DFT results

cubic AlN [#225], -3% uniaxial strain along [110], other dimensions held by HSE12 → average electron effective mass 0.35 m0
triclinic Mg4Pb4Te3SSe4 [#1] by GLLB-SC → average electron effective mass 0.31 m0